- α-cristobalite SiO2(101) with 4.9 single silanols per nm², band of the Si-O stretch of O bonded to Hf and Si (mixed with the Hf-O stretch of O bonded to Hf and Si; one mode per cell) at the reacting site before the step O-HfI3* + H2S → O-HfI2(SH)* + HI (earlier: HfI4 binds at O-H and loses I as HI), 1.6 nm² cell: r²SCAN+rVV10 (remark: not checked against measurements) surface-normal component of the infrared intensity per cell 420 km/mol